Computed values

- ZrTi3Ge2 (space group Fmm2): MACE-MPA-0 (machine-learned potential) ΔHf -0.6 eV/atom
- MgYRh (space group P-62m), (10-10) surface, 6.3 Å film: r2SCAN+SOC electronic DOS in a window of about ±0.2 eV centered on the Fermi energy 0.389 states/eV per atom
- HfPdNi (space group I4mm, tetragonal): mBEEF calculated band gap Eg 0.0 eV
- NdPdGe2 (space group Cmcm, orthorhombic): PBEsol unit-cell edge length a 4.252 Å, unit-cell edge length b 17.34 Å, c-axis length 4.330 Å, theoretical density 8.235 g/cm3, mean nearest-neighbor separation 2.648 Å, average distance between Ge and its 3 nearest neighbours 2.488 Å
- Sr5CaHfO8 (space group Immm): HSE06 calculated band gap Eg 5.1 eV
- CaAg2SnS4 (space group I-42m), (100) surface, 9.2 Å film: HSE06 calculated band gap Eg 2.4 eV
- Ba3PtAs4 (space group C2/m), Co substituting for Pt, 1 in 5: r²SCAN (remark: doubtful: the moment doesn't fit the electron count, so bands are partly filled on this k-mesh) total spin magnetic moment of the cell 2.834 μB, maximum spin magnetic moment on a single atom 1.887 μB
- Sc5Ag4Zn(101) surface (space group P4/mmm, tetragonal), 6.6 Å film: HSE06 calculated band gap Eg 0.0 eV
- Fe3Sn (space group Pm-3m, cubic): PBEsol unit-cell edge length a 3.757 Å, theoretical density 8.962 g/cm3, mean nearest-neighbor separation 2.657 Å, minimum nearest-neighbour distance 2.657 Å
- LuCu2O4 (space group I41/a), Hg substituting for Cu, 1 in 8: PBEsol unit-cell edge length a 5.629 Å, c-axis length 9.512 Å, doped-site bond distance d_avg, averaged over the 4 nearest neighbours 2.225 Å, relative variation of the volume per atom 3.362 %
- PtNi2 (space group C2/m), (010) surface, 3.7 Å film: PBEsol mean nearest-neighbor separation 2.444 Å, vertical distance between the film's topmost and bottommost nuclei 1.826 Å, minimum nearest-neighbour distance 2.417 Å
- ScRhNi2B (space group P4/mmm, tetragonal), neutral boron vacancy, 30-atom cell: PBEsol electronic DOS in a window of about ±0.4 eV centered on the Fermi energy 0.505 states/eV per atom
- In4Al4PNAs6 (space group I-42m, tetragonal): evGW0@r2SCAN calculated band gap Eg 1.0 eV
- HfRh2Ga (space group P4/mmm), neutral Hf vacancy, 32-atom cell, from the pure elements: r²SCAN energy of formation 1.8 eV
- YbPt2B(11-20) surface (space group P6_222, hexagonal), 8.9 Å film: r²SCAN calculated band gap Eg 0.0 eV
- YZnRhGe2 (space group I-4m2, tetragonal), neutral yttrium vacancy, 25-atom cell, from the pure elements: r²SCAN energy of formation 4.2 eV
- HfZrTa2Ge2 (space group I4mm), V substituting for Ta, 1 in 10: r²SCAN ΔE_sub -0.2 eV
- MnFePtNi5 (space group Pmmm, orthorhombic), rhenium-on-manganese substitution, 1 in 4: r²SCAN electronic DOS in a window of about ±0.4 eV centered on the Fermi energy 0.610 states/eV per atom, degree of spin polarisation around EF -31.29 %, total spin magnetic moment of the cell 39.71 μB, maximum spin magnetic moment on a single atom 3.846 μB
- Ir3Rh (space group P6_3/mmc, hexagonal): LDA calculated band gap Eg 0.0 eV
- Sn6AsTe3S2 (space group C2/m, monoclinic), titanium-on-tin substitution (site 1 of 2), 1 in 18: r²SCAN (remark: doubtful) electronic DOS in a window of about ±0.4 eV centered on the Fermi energy 0.177 states/eV per atom
- Ir7NiSn3Ge (space group Cm, monoclinic): PBEsol ΔHf 0.0 eV/atom
- Ta2Nb7(010) surface (space group C2/m, monoclinic), 7.0 Å film: HSE06 workfunction 4.8 eV
- IrB2 (space group Pmmn, orthorhombic): PBEsol electronic DOS in a window of about ±0.2 eV centered on the Fermi energy 0.271 states/eV per atom
- Hf2Nb2CN3 (space group P2/m, monoclinic): PBEsol lowest optical-branch frequency at the BZ center (negative for an imaginary mode) 148.0 cm-1